Computed values

With r2SCAN, we obtain for orthorhombic Ba3SrPb3Si (Imm2) a total magnetic moment per atom of 0.00 μB/atom.
With r2SCAN, we obtain for CsKZrF6 (F-43m) a total magnetic moment per atom of 0.00 μB/atom.
Calculations on RbAuC4 (Fmmm) with r²SCAN+rVV10 yield a total magnetic moment per atom of 0.00 μB/atom.
Calculations on Br3Cl (Pmmn) with r²SCAN+rVV10 yield a total magnetic moment per atom of 0.00 μB/atom.
With r²SCAN+rVV10, we obtain for tetragonal Ca3LaBi2 (I4mm) (remark: the magnetic order is undecided) a total magnetic moment per atom of 0.12 μB/atom.
With HSE06, we obtain for tetragonal CuGaGe2P4 (I-4) a total magnetic moment per atom of 0.00 μB/atom.
With r2SCAN, we obtain for ZnMoO4·H2O (P-1) a total magnetic moment per atom of 0.00 μB/atom.
Calculations on hexagonal CaLuNi2P2 (P63/mmc) with r2SCAN yield a total magnetic moment per atom of 0.00 μB/atom.
With r2SCAN, we obtain for trigonal RbZr3C2O2 (P3m1) a total magnetic moment per atom of 0.00 μB/atom.
Calculations on monoclinic lanthanum oxysulfate (C2/c) with r²SCAN+D4 yield a total magnetic moment per atom of 0.00 μB/atom.
Calculations on tetragonal cuprous aluminum tetrachloride (I-4) with r2SCAN yield a total magnetic moment per atom of 0.00 μB/atom.
With r2SCAN, we obtain for orthorhombic BaCo2Ge2O7 (Cmcm) a total magnetic moment per atom of 0.00 μB/atom.
With r2SCAN, we obtain for hexagonal Th3PtCd5 (P-62m) a total magnetic moment per atom of 0.00 μB/atom.
Calculations on tetragonal K2AgAsCl6 (I4/m) with r²SCAN+rVV10 yield a total magnetic moment per atom of 0.00 μB/atom.
With r2SCAN, we obtain for Lu2CoBe2B6 (Cmmm) (remark: the magnetic order is undecided) a total magnetic moment per atom of 0.05 μB/atom.
With r2SCAN, we obtain for K3Y2V3O12 (Ia-3d) a total magnetic moment per atom of 0.00 μB/atom.
Calculations on gamma-Nb4N3 (I4/mmm) with r2SCAN yield a total magnetic moment per atom of 0.00 μB/atom.
With rev-vdW-DF2, we obtain for orthorhombic Li2MgF4 (Cmmm) a total magnetic moment per atom of 0.00 μB/atom.
Calculations on cubic TlBa2VO6 (Fm-3m) with r2SCAN yield a total magnetic moment per atom of 0.00 μB/atom.
Calculations on hexagonal KBaAu4 (P6/mmm) with r2SCAN yield a total magnetic moment per atom of 0.00 μB/atom.
With r2SCAN, we obtain for orthorhombic Ba2Au3Ge5 (Ibam) a total magnetic moment per atom of 0.00 μB/atom.
Calculations on cubic TiCo2Zn (Fm-3m) with r2SCAN yield a total magnetic moment per atom of 0.00 μB/atom.
Calculations on monoclinic ZnBe3I4Br4 (C2) with r²SCAN+rVV10 yield a total magnetic moment per atom of 0.00 μB/atom.
Calculations on rhombohedral ordered Ga0.5Al0.5Se (R3m) with optB88-vdW yield a total magnetic moment per atom of 0.00 μB/atom.